{"formula": "amorphous InGaZnO4 with 6.9×10¹⁴ OH/cm²", "case": "reaction O-H* + Si2Cl6 → O-Si(SiCl3)Cl2* + HCl (first ligand exchange; SiCl3 = trichlorosilyl), surface cell area 1.16 nm²", "xc": "rev-vdW-DF2//r²SCAN+rVV10", "remark": "r2SCAN+rVV10 missed its lab check on barriers; a barrierless path may exist; one patch of a glass that a learned potential made", "transition-state energy (relative to the separated reactants) [eV]": -0.81, "reverse barrier (from the adsorbed products) [eV]": 0.32}
{"formula": "CF3COOH adsorption complex on an isolated two-dimensional MoS2 single layer", "case": "non-dissociative adsorption, θ = 0.72 nm⁻²", "xc": "HSE06-D3//r²SCAN+rVV10", "remark": "not checked against measurements", "adsorption energy (negative if bound) [eV]": -0.39}
{"formula": "PbHgCa", "sg": "P6_3/mmc", "case": "at the r2SCAN equilibrium geometry", "xc": "r²SCAN", "ballistic conductance per area (across the (0001) plane) [×10¹⁵ S/m²]": 0.256, "ballistic conductance per area (across the (10-10) plane) [×10¹⁵ S/m²]": 0.342, "ballistic conductance per area (across the (11-20) plane) [×10¹⁵ S/m²]": 0.350, "ballistic conductance per area (across the (10-11) plane) [×10¹⁵ S/m²]": 0.359}
{"formula": "free-standing (111) slab of polar orthorhombic (Pca21) Hf0.5Zr0.5O2 with 3 cation layers", "case": "polar c axis, alternating Hf/Zr planes, (1×2) surface cell, 1 O²⁻ added to the positive face and as many removed from the negative face per 91 Å²", "xc": "r²SCAN+rVV10", "remark": "not checked against measurements", "mean bond length of O bound to 2 cations (at the polarization's negative face) [Å]": 2.01, "mean Bader charge of O bound to 2 cations (at the polarization's negative face) [e]": -1.27, "mean bond length of O bound to 3 cations (at the polarization's negative face) [Å]": 2.15, "mean Bader charge of O bound to 3 cations (at the polarization's negative face) [e]": -1.33, "mean bond length of O bound to 4 cations (at the polarization's negative face) [Å]": 2.18, "mean Bader charge of O bound to 4 cations (at the polarization's negative face) [e]": -1.34}
{"formula": "RuAl(110) with 9.0 F per nm² on its terrace", "case": "etch step *AlF + *F → AlF2(g) (the Al is an adatom, and takes F from the terrace), surface unit cell of 1.00 nm²", "xc": "rev-vdW-DF2//r²SCAN+rVV10", "remark": "not checked against measurements; its electronic state is in doubt; r2SCAN+rVV10's magnetism here may be an artefact; the open-shell product is less sure", "reaction energy (to the separated products) [eV]": 2.37, "desorption energy of the gaseous product [eV]": 2.63}
{"formula": "amorphous oxide with a metal composition of In:Ga:Zn = 1:1:4", "case": "O atom (bonded to 1 Ga and 2 Zn at 1.81 to 1.95 Å), pristine, quenched model 4", "xc": "r²SCAN with semicore states", "remark": "such values missed their lab check; a learned potential made the glass", "quadrupole coupling C_Q of ¹⁷O [MHz]": 5.21}
{"formula": "amorphous indium-zinc oxide (1:3 In:Zn)", "case": "O atom (bonded to 2 In and 2 Zn; to 3 In and 2 Zn without the defect; 2.84 Å from the defect) at an O vacancy holding one H (charge -1; as H on metal; the missing O was bonded to 1 In and 3 Zn; nearest metals Zn at 2.0 Å, Zn at 2.1 Å, Zn at 2.4 Å, In at 2.5 Å and Zn at 3.1 Å)", "xc": "LAK on r²SCAN geometries", "remark": "such values missed their lab check; a learned potential made the glass; it may ionize in a larger cell; metals trap two of the electrons, and in HSE06 such forms are almost never as stable as charge +1; includes a lasting rearrangement of the glass", "quadrupole coupling C_Q of ¹⁷O [MHz]": 1.50}
{"formula": "monoclinic HfO2", "sg": "P2_1/c", "case": "complex of tin substituting for hafnium and a nitrogen interstitial (Sn_Hf–N_i), defect charge +2, C1 point symmetry", "xc": "PBEsol at r²SCAN's lattice", "mean distance from N to 2 O neighbours (for the defect's N) [Å]": 1.365}
{"formula": "[BiCl2(OH)(H2O)2] (solvent: water)", "case": "dist. sq. pyramidal, mult. = 1", "xc": "B3LYP-D4/C-PCM with no outer waters", "highest harmonic wavenumber [cm-1]": 3824}
{"formula": "the reaction MoO* → Mo* + O* on Mo(110) precovered with 7.1 C per nm²", "case": "1.12 nm² cell", "xc": "r²SCAN+rVV10//rev-vdW-DF2", "remark": "this method puts whole depositions too far uphill; the surface itself rearranges; the layer rearranges into a higher form than its reference, and a lower one may exist; the layer rearranges into a lower form than its reference; the layer has a lower arrangement that the search missed; the search may have missed a lower arrangement of the layer; may include a further rebuilding of the surface", "reaction energy (each species adsorbed separately) [eV]": -0.18}
{"formula": "CHNH2* → CNH2* + H* on Al/Sc-terminated Al3Sc(111)", "xc": "r²SCAN+rVV10//rev-vdW-DF2", "remark": "not checked against measurements", "reaction energy (each species adsorbed separately) [eV]": 0.53}
{"formula": "O-vacancy defect near the interface of an amorphous Al2O3 film on amorphous InGa3Zn2O8", "case": "2.6 Å into the amorphous InGa3Zn2O8 from interface 1, total charge 0, reaction: the O vacancy + H2 → 2 H on its cations", "xc": "HISS + transition-state theory with a kT/h prefactor", "remark": "one path at one site in one model; not checked against measurements", "log10 of the zero-point-corrected forward rate per second (at 125 °C)": -0.4, "log10 of the zero-point-corrected forward rate per second (at 400 °C)": 5.2, "log10 of the zero-point-corrected reverse rate per second (at 125 °C)": -4.4, "log10 of the zero-point-corrected reverse rate per second (at 400 °C)": 2.9}
{"formula": "Al3Ti(110) surface reaction AlH2(N(CH3)3) → AlH2 + N(CH3)3 (Al termination, all species adsorbed)", "xc": "harmonic transition-state theory on optB88-vdW//rev-vdW-DF2", "remark": "the same calculation in rev-vdW-DF2 missed its lab check on barriers", "log10 of the forward rate constant in s⁻¹ (200 °C)": 7.8, "log10 of the forward rate constant in s⁻¹ (300 °C)": 8.8, "log10 of the forward rate constant in s⁻¹ (400 °C)": 9.5, "log10 of the backward rate constant in s⁻¹ (300 °C, per site at unit coverages)": 8.7}
{"formula": "β-Si3N4(0001) covered with NH2 (6.0 nm⁻²) and NH (6.0 nm⁻²)", "case": "band of the twist of NH2 bonded to Mo and Si (mixed with the wag of NH2 bonded to Mo and Si; one mode per cell) at the reacting site after the step Mo(CO)6 → Mo(CO)5* + CO, 1.5 nm² supercell", "xc": "rev-vdW-DF2", "remark": "not checked against measurements; the product may have lower forms", "infrared intensity (per cell, field normal to the surface) [km/mol]": 27}
{"formula": "SiH(NMe2)3 adsorbed on α-quartz SiO2(0001) with 9.7 geminal silanols per nm²", "case": "non-dissociative adsorption, θ = 0.70 nm⁻²", "xc": "r²SCAN+rVV10", "deformation energy of the surface [eV]": 0.32, "deformation energy of the adsorbate [eV]": 0.17, "interaction energy of the deformed adsorbate and surface [eV]": -1.29, "nonlocal dispersion term of the adsorption energy [eV]": -0.49}
{"formula": "the gas-phase reaction Cr(C2Me2)(CO)5 → Cr(CO)5 + butyne", "case": "C2Me2: 2-butyne, butyne: 2-butyne", "xc": "r²SCAN-D4//PBE0-D3(BJ)", "remark": "this method missed its lab check", "bond dissociation enthalpy at 298 K [kJ/mol]": 105.5}
{"formula": "heavily Se-doped ZnO (P6₃mc) at a doping level of 5.9×10²⁰ cm⁻³ (1.39% of O replaced)", "case": "periodically doped with neutral impurities, r2SCAN cell parameters from before doping, excluding SOC", "xc": "LAK on r²SCAN geometries", "remark": "not checked against measurements", "band velocity relative to the undoped band's (corrected for the array's band folding, conduction band, at the level that one electron per dopant would reach)": 1, "spectral weight kept by the unfolded band (conduction band, at the level that one electron per dopant would reach) [%]": 97, "share of the band on Se (conduction band, at the level that one electron per dopant would reach) [%]": 0.9, "share of the band on the replaced atom before doping (conduction band, at the level that one electron per dopant would reach) [%]": 0.7}
{"formula": "gaseous InMe(NEtMe)", "case": "name: (ethylmethylamido)(methyl)indium", "xc": "binary-encounter-Bethe (BEB) theory on Hartree-Fock orbitals with an ωB97M-V threshold", "remark": "not checked against measurements", "total electron-impact ionization cross section at 50 eV [Å²]": 16.8, "total electron-impact ionization cross section at 70 eV [Å²]": 17.8, "total electron-impact ionization cross section at 100 eV [Å²]": 17.3, "total electron-impact ionization cross section at 200 eV [Å²]": 13.9, "total electron-impact ionization cross section at 500 eV [Å²]": 8.27, "total electron-impact ionization cross section at 1000 eV [Å²]": 5.06}
{"formula": "4H-SiC", "sg": "P6_3mc", "case": "calcium substituting for silicon (Ca_Si), quasi-cubic Si site, spin moment 1 μB in charge state -1 and 0 μB in charge state -2", "xc": "HISS", "mass-weighted displacement ΔQ between the charge states (-1/-2) [amu^½ Å]": 1.16, "largest displacement of an atom between the charge states (-1/-2) [Å]": 0.10}
{"formula": "interstitial H2 in a-InGaZnO with In:Ga:Zn = 3:1:2", "case": "mean of void-adjacent sites", "xc": "r²SCAN + transition-state theory", "remark": "a learned potential made the glass; not checked against measurements", "log10 of the lowest-barrier hop's rate per second (charge 0, from H2 to one H on metal and a hydroxyl, at 100 °C)": 5.2, "log10 of the lowest-barrier hop's rate per second (charge 0, from H2 to one H on metal and a hydroxyl, at 250 °C)": 7.1, "log10 of the lowest-barrier hop's rate per second (charge 0, from H2 to one H on metal and a hydroxyl, at 400 °C)": 8.1}
{"formula": "amorphous oxide with a metal composition of In:Ga:Zn = 1:3:6", "case": "Ga atom (with a share of the trapped electrons; neighbours O at 1.86, 1.89 and 1.90 Å; nearest metal Ga at 2.51 Å; 1.67 Å from the defect) at an O vacancy (charge 0; the missing O was bonded to 1 In, 2 Ga and 1 Zn; nearest metals Ga at 1.7 Å, Ga at 1.7 Å, Zn at 1.8 Å, In at 2.7 Å and Ga at 3.2 Å)", "xc": "r²SCAN", "remark": "a learned potential made the glass", "gain of s electrons in the atom's sphere (relative to the same atom without the defect)": 0.07}
{"formula": "amorphous In-Ga oxide (In:Ga = 1:5)", "case": "Ga atom (neighbours O at 1.93, 1.94, 1.97 and 2.03 Å; H at 1.58 Å; nearest metal Ga at 2.73 Å; 1.58 Å from the defect) at an O vacancy holding two H (charge 0; as two H on metals; the missing O was bonded to 3 Ga; nearest metals Ga at 2.0 Å, Ga at 2.0 Å, Ga at 2.5 Å, Ga at 3.2 Å and Ga at 3.6 Å)", "xc": "r²SCAN", "remark": "not checked against measurements; a learned potential made the glass; with the core hole its sign may differ", "initial-state Ga 1s binding-energy shift (relative to its element's mean in the defect-free film) [eV]": -0.18, "initial-state Ga 1s binding-energy shift (relative to the same atom without the defect) [eV]": -0.23}
{"formula": "CoAl", "sg": "Pm-3m", "case": "free-standing 2.96 nm thick (100) film, 21 atomic layers, both faces Al-terminated, 300 K, current along [011]", "xc": "RPBE on rescaled PBEsol geometries", "remark": "not checked against measurements", "ballistic conductance per width [G₀/nm]": 17.3, "ballistic conductance per cross-sectional area [×10¹⁵ S/m²]": 0.445, "ratio to the bulk's ballistic conductance per area": 1.06, "ratio to the bulk's conductivity (at the same constant relaxation time)": 1.04, "share of the ballistic conductance in the majority spin channel [%]": 65}
{"formula": "clean (10-10) surface of AlN", "case": "Si atom (in Cl3Si; bonded to 3 Cl, and to N of the surface) of reacted SiCl4 (split into Cl3Si (on Al and N) and Cl (on Al)), θ = 1.08 nm⁻²", "xc": "HSE06 ΔSCF on r²SCAN+rVV10 geometries", "remark": "its lab check passed, but had no case like this; other products may be lower", "core-level Si 2p3/2 binding energy (from the vacuum level of the adsorbate-free surface, calibrated to one measured line) [eV]": 108.37}